DFT results

Q: What does r²SCAN+U give for CoFe3Rh8O16 (Cm)?
A: The E_form is -1.14 eV/atom.